{"compound": "Zr2SiC", "space_group": "#194", "method": "GGA-PBEsol", "cell volume per atom [A^3/atom]": 15.8}
{"compound": "TaV2Si6", "space_group": "C222", "method": "GGA-PBEsol", "cell volume per atom [A^3/atom]": 13.2}